First-principles data

We ran r²SCAN-D4//ωB97X-D3(BJ) on the reaction RhH(PF$_3$)$_3$(g) → RhH(PF$_3$)$_2$(g) + PF$_3$(g) (remark: not checked against measurements) and found that its bond dissociation energy at 0 K is 1.85 eV.